Computed values

β-Si3N4(0001) terminated with 6.0 NH2 and 6.0 NH groups per nm², reaction N-H* + SiH(NMe2)3 → N-SiH(NMe2)2* + HNMe2 (first ligand exchange), lateral cell area of 1.50 nm²; transition-state theory on rev-vdW-DF2//r2SCAN+rVV10 (remark: r2SCAN+rVV10 missed its lab check on barriers); log10[k(100 °C)/s⁻¹], starting from the adsorbed state -5.9; log10[k(200 °C)/s⁻¹], starting from the adsorbed state -2.0; log10[k(300 °C)/s⁻¹], starting from the adsorbed state 0.5; log10[k(400 °C)/s⁻¹], starting from the adsorbed state 2.3
P segregant at the O-terminated Mo(110)/SiO2(0001) coincidence interface (SiO2 as α-quartz), areal solute density 1/1.19 nm⁻², commensurate 17:6 surface cells, θ = 4.7°, ε(SiO2) = -0.9%, -4.3%; PBEsol (remark: not checked against measurements; an idealized interface, with no sites tried inside the SiO2; the partner has distorted); ΔE_seg for the most stable segregation site, bulk Mo substitutional reference (negative = attractive) -1.47 eV
NiAl (nickel monoaluminide) (Pm-3m, No. 221), (111) face, outer planes as cut: Ni/Al/Ni/Al at depths of 0.0/0.8/1.7/2.5 Å; rev-vdW-DF2 (remark: not checked against measurements); surface energy γ (at mid-range chemical potentials) 2.3 J m-2; surface energy γ (Al-poor limit) 2.2 J m-2; surface energy γ (Al-rich limit) 2.5 J m-2
the aqueous oxidation of the Si-Si bond of SiH2(OH)-SiH2OH (a cluster model of silicon) by H2O2, 3 further explicit waters, etchant at 1 mol/L, multistep oxidation; ωB97M-V/SMD//B3LYP-D4 (remark: this method missed its lab check); relative Gibbs energy of the pre-reactive complex (25 °C, separated reactants as zero) 18.6 kJ/mol; Gibbs free energy of the first intermediate (adduct) relative to the separated reactants at 25 °C 82.9 kJ/mol; Gibbs energy ΔG of the 2nd intermediate (addition complex) relative to the infinitely separated reactants at 25 °C 33.1 kJ/mol; Gibbs energy of the third transition state relative to the separated reactants (2 Si-O bonds form, Si-Si breaks, O-O breaks and 2 H transfers, 25 °C) 88.5 kJ/mol; Gibbs free energy of the product complex relative to the separated reactants at 25 °C -562.3 kJ/mol
wurtzite AlN alloyed with Mg and V at 25% and 12.5% of the cation sites, respectively, unstressed single-domain crystal, disorder represented by a single Al30Mg12V6N48 quasirandom cell; PBEsol (remark: not checked against measurements; the gap is narrow, which makes responses unsure); elastic stiffness coefficient c11 (Voigt notation) 294 GPa; elastic stiffness coefficient c12 (Voigt notation) 125 GPa; elastic stiffness coefficient c13 (Voigt notation) 111 GPa; elastic stiffness coefficient c33 (Voigt notation) 225 GPa; elastic stiffness coefficient c44 (Voigt notation) 85 GPa
the first intermediate in the aqueous cleavage of the Ge-Ge bond of GeH(GeH3)F-GeH3 (a cluster model of germanium) by water, 3 further explicit waters, in pure water, associative path; at this point: adduct; ωB97M-V/SMD//B3LYP-D4; Ge–Ge(leaving group) Wiberg bond index 0.97; charge of the central Ge in Knizia's intrinsic atomic orbital scheme 0.58 e; partial charge on the leaving germanium from intrinsic atomic orbital analysis 0.27 e; Wiberg bond index of the newly formed Ge–O bond 0.17
gaseous Al(acac)2⁻, anion of: bis(acetylacetonato)aluminium; ωB97M-V//ωB97X-D3(BJ) (remark: a ground state's spin is unsure; spin-contaminated); spin multiplicity of the ground state 1
amorphous InGaZnO4 of low density (5.24 g/cm³), Ga atom (bonded to 4 O; 3.98 Å from the defect) at an O vacancy (charge +2; the missing O was bonded to 1 In and 2 Zn; nearest metals Zn at 2.2 Å, In at 2.4 Å, Zn at 3.0 Å, Ga at 3.1 Å and Ga at 3.2 Å); r²SCAN (remark: not checked against measurements; a learned potential made the glass; without the cell's charged background, about 0.2 eV higher per unit of positive charge; with the core hole its sign may differ); Ga 1s BE shift (initial state only) vs. mean Ga BE of the defect-free film 0.44 eV; Ga 1s binding energy shift in the initial-state approximation, relative to the same atom without the defect 0.28 eV
O vacancy occupied by two H in amorphous In-Ga-Zn oxide with In:Ga:Zn = 4:1:1, average over sites; HSE06 (relaxed in HSE06) (remark: a learned potential made the glass; not checked against measurements; the RPA puts such levels lower in energy); transition level (2+/0) below E_c -0.87 eV; energy of the conduction band minimum relative to the (+2/0) transition level, after any downhill hop at each charge -0.83 eV
tetragonal (P42/nmc) Hf0.75Zr0.25O2 with La on 6.25% of the cation sites and compensating vacancies on 1.56% of the O sites, stress-free, one quasi-random Hf23Zr7La2O63 cell; r2SCAN+rVV10 (remark: the tetragonal cell is distorted, and is tetragonal only on average; the atoms moved further after the cell was relaxed, which leaves some stress); mass density 9.245 g/cm3
acid-hydrolytic rupture of the Si–N linkage of Si(NH2)2F-NHSiH3 (a molecular model of silicon nitride) by H3O⁺ in aqueous media, no further explicit waters, etchant at 1 mol/L, associative path; r2SCAN-D4/SMD//B3LYP-D4 (remark: this method missed its lab check; with so few waters the separated reactants lie too high, so the etchant seems too reactive); relative Gibbs energy of the pre-reactive complex (25 °C, separated reactants as zero) -71.1 kJ/mol; ΔG‡(TS1) vs. separated reactants (Si–O formation + H transfer, 25 °C) -17.9 kJ/mol; Gibbs free energy of the first intermediate (adduct) relative to the separated reactants at 25 °C -141.9 kJ/mol; G(TS2) − G(separated reactants) for H transfer at 25 °C -21.2 kJ/mol; Gibbs energy ΔG of the 2nd intermediate (addition complex) relative to the infinitely separated reactants at 25 °C -118.5 kJ/mol; Gibbs free energy of TS3 (Si-N bond cleavage) relative to the separated reactants at 25 °C -88.9 kJ/mol
amorphous Al2O3 with 7.2 OH per nm², C atom (bonded to 3 H and N; one of 3 alike) of intact adsorbed NMe3, coverage 0.90 per nm²; r2SCAN ΔSCF on r2SCAN+rVV10 geometries (remark: one small patch, and a learned potential made the glass; the surface is metastable, as it has a lower form); C 1s core-electron binding energy (CEBE) from the adsorbate-free substrate's vacuum level on a scale anchored to one measured line 291.18 eV
oxygen vacancy with 2 incorporated hydrogen atoms near the interface of amorphous HfO2 on amorphous In2O3, 5.4 Å deep in a-HfO2, measured from interface 1; HISS (remark: one site in one model; a nearby site is lower; a lower state of another sort isn't counted; a lower structure may be missing; not checked against measurements); energy released on binding 2 free H atoms at constant charge +2 5.42 eV
model 2 of the a-SiO2/a-InGaZnO4 interface with a nearby oxygen vacancy, site in the amorphous SiO2 film, 0.5 Å off interface 2, bonds to 1 silicon and 2 zinc; HISS (remark: one site in one model; a metastable level in HSE06; includes a wider rearrangement of the stack; the same calculation in HSE06 missed its lab check); ε(+1/0) − E_VBM, a-InGaZnO4 2.92 eV
LiTaO3 (lithium tantalate) (R3c, No. 161), LiNbO3-type, (01-12)[01-1-1] shear, other stress components relaxed; r²SCAN; E_strain at shear strain γ = 14.9% 57.3 meV/atom; E_strain at shear strain γ = 15.8% 63.6 meV/atom
an isolated pair of neutral Ca and Zr atoms, lowest electronic state found, relative to the separate atoms; scalar-relativistic MP2 (remark: not checked against measurements); energy relative to the separated atoms at R = 1.5 Å 17.55 eV; energy relative to the separated atoms at R = 1.6 Å 11.92 eV; energy relative to the separated atoms at R = 1.8 Å 5.212 eV; energy relative to the separated atoms at R = 2 Å 2.267 eV; energy relative to the separated atoms at R = 2.6 Å 0.515 eV